Computed values

GGA-PBEsol run on BaCdPF in P4/nmm, (100) surface, film 6.4 angstroms in thickness finished: calculated band gap Eg = 0.7 eV
GGA-PBE run on ScGa₂AlO₆ in Cm, V_O⁰ (next to 1 Ga and 2 Sc), 30-atom host supercell, chemical potentials taken from the elemental phases finished: formation energy E_f = 4.6 eV
LDA run on BaSrNb₂O₆ in I4/mmm, Fe_Nb, 1/6 substitution (remark: doubtful) finished: substitution energy = 3.1 eV
r²SCAN run on Li₂CdMn₃O₈ in R-3m, Mnᵢ⁰, calculated in a cell of 28 atoms finished: calculated maximum gap around the Fermi energy = 0.455 eV, calculated E_gap (HOMO-LUMO) = 0.109 eV
PET-OMAD-S (machine-learned potential) run on hcp Fe in P6₃/mmc, (0001) surface, film 3.8 angstroms in thickness finished: surface energy = 2.7 J/m2; vs observed: Fe (δ, Im-3m): mean surface energy = 1.91 J/m² (at melting point, in argon, zero creep)
optB88-vdW run on SnCd₂F₆ in I4/mmm, (100) surface, film 4.0 angstroms in thickness finished: electron affinity χ = 4.5 eV
GGA-PBE run on 15R-ZnS, Al_Zn (site 4 of 5), 1/20 substitution finished: calculated maximum gap around the Fermi energy = 2.378 eV, calculated E_gap (HOMO-LUMO) = 0.000 eV; vs observed: undoped ZnS (phase not stated): band gap = 3.54 eV (300 K, direct)
GGA-PBE run on Cu in Fm-3m, (111) surface, 8.4 Å film finished: slab thickness between the outermost nuclei = 6.235 Å, minimum atomic pair distance r_min = 2.550 Å
GGA-PBEsol run on rock-salt MgS in Fm-3m, (001) surface, 7.8 Å film finished: mean nearest-neighbour (NN) spacing = 2.542 Å, slab thickness between the outermost nuclei = 5.308 Å, minimum atomic pair distance r_min = 2.491 Å
PBEsol+D3(BJ) run on InGa₂AlO₆ in R3 (remark: doubtful: it includes the strain energy of another functional's geometry) finished: energy relative to the composition-weighted average of Ga₃AlO₆ and In₃AlO₆ in their R3 forms = 14.33 meV per atom
GGA-PBEsol run on LaTaN₂O in Fmmm, (110) surface, film 5.6 angstroms in thickness finished: ionization potential (IP) = 4.1 eV
r²SCAN run on YSc₂In₂N₅ in C2/m finished: wavenumber of the lowest-lying optical phonon at the Brillouin zone centre (negative if imaginary) = 116.8 cm^-1
PBE+D3 run on CdHgSSe in R3m, As_Se, 1/7 substitution finished: calculated E_gap (HOMO-LUMO) = 0.000 eV
GGA-PBE run on ordered NbAs₀.₅P₀.₅ in Imm2, (100) surface, film 5.1 angstroms in thickness finished: mean nearest-neighbour (NN) spacing = 2.492 Å, slab thickness between the outermost nuclei = 3.669 Å, minimum atomic pair distance r_min = 2.372 Å
HSE run on zinc-blende BN, (110) surface, film 5.1 angstroms in thickness finished: calculated band gap Eg = 4.0 eV; vs observed: bulk BN (cubic, F-43m): band gap = 6.5 eV (300 K)
GGA-PBEsol run on LuThAl₆ in P-6m2, V_Al⁰ (12-fold site), calculated in a cell of 24 atoms finished: electronic DOS in a window of about ±0.4 eV centered on the Fermi energy = 0.397 states/eV per atom
r²SCAN run on BiTaS₄ in Cm, 2D sheet, 3L (remark: doubtful: the cells may differ in a second way, such as a distortion that only some of them made, so their differences needn't come from the stated change) finished: electronic DOS in a window of about ±0.2 eV centered on the Fermi energy = 0.240 states/eV per atom
WC run on RhAl₃ in Pm-3m, (111) surface, film 4.4 angstroms in thickness finished: electronic DOS in a window of about ±0.2 eV centered on the Fermi energy = 0.355 states/eV per atom
HSE06@PBE run on CdZn₂O₃ in C2 finished: calculated band gap Eg = 1.7 eV
HSE run on KSn₂AsBr₂ in P-6m2, (11-20) surface, film 8.3 angstroms in thickness finished: calculated Eg (direct) = 1.029 eV
GGA-PBEsol run on zinc-blende AlAs finished: lattice parameter a = 5.675 Å, mass density = 3.704 g/cc, mean nearest-neighbour (NN) spacing = 2.457 Å, avg. distance from As to its 4 NNs = 2.457 Å; vs observed: a = 5.662 Å (sphalerite, 298 K), density = 3.76 g/cm³ (zincblende, calculated from lattice parameter)
r²SCAN run on Ge₂SiH, 2D sheet finished: electron affinity χ = 3.5 eV
optB88-vdW run on SnPt₂Se₆ in R-3 finished: electronic DOS in a window of about ±0.4 eV centered on the Fermi energy = 0.163 states/eV per atom
GGA-PBEsol run on Hf₄TlSn₂ in Cmmm finished: volume per atom = 22 Å³ per atom